First-principles data

Nb3Pt2TaTi2 (space group #5) | DFT (PBEsol) | volume 16.4 A^3/atom
AlPb2Ti5(101) surface (space group #140), 6.9-Å-thick slab | HISS | density of states within about 0.2 eV of the Fermi energy 0.443 states/eV per atom
Y3ScBiTe3 (space group Amm2) | r2SCAN meta-GGA | B0 63 GPa
BaPdGe3, (100) film, about 9 Å thick | r2SCAN meta-GGA | work function Φ 3.67 eV
P2Si, substitutional germanium on the phosphorus site (Ge_P) (site 2 of 4) in a sheet, 1 out of 32 | PBEsol+D3 | ionisation energy 5.39 eV
AlCoCu3Ta (space group #160) | PET-OMat-S (machine-learned potential) | E_f -0.04 eV per atom
BaCaO6Ta2 (space group #123) | r2SCAN meta-GGA | density of states within about 0.4 eV of the Fermi energy 0.245 states/eV per atom
BC4CuN4 (space group #215) | HSEsol | calculated maximum gap around the Fermi energy 4.881 eV | calculated electronic gap between occupied and empty levels 4.881 eV
C2CoLa(010) surface (space group #9), 8.1-Å-thick slab | DFT (PBEsol) | surface energy σ 1.40 J/m^2
Al2Ga3NP4(010) surface (space group #8), 7.5-Å-thick slab | HSE06 hybrid DFT | electron affinity 3.79 eV
HfS6VZr (space group #8), sheet, 2-layer | DFT-LDA | net magnetization 0.11 Bohr magnetons per atom
Ta5W4Zn (space group P4/mmm), (101) surface, 9.5 Å film | DFT (PBEsol) | calculated band gap 0.00 eV
Ba4Ca2Sr3(100) surface (space group #12), 9.0-Å-thick slab | HSE06 hybrid DFT | calculated band gap 0.00 eV
HfMg4O8Sn (space group #216), substitutional indium on the tin site (In_Sn), 1 out of 4 | PET-OMat-S (machine-learned potential) | substitution energy E_sub 1.68 eV
MgScCu2Ga2 (space group P-3m1), (11-20) surface, 8.5 Å film | r2SCAN+D3(BJ) | density of states within about 0.2 eV of the Fermi energy 0.454 states/eV per atom
Mn2RhSe4 (space group #1), neutral missing manganese atom (v_Mn) (6-fold site), 35-atom simulation cell | DFT (PBEsol) | density of states within about 0.4 eV of the Fermi energy 0.585 states/eV per atom | spin polarization near the Fermi level 13.54 % | maximum local spin moment 3.206 μ_B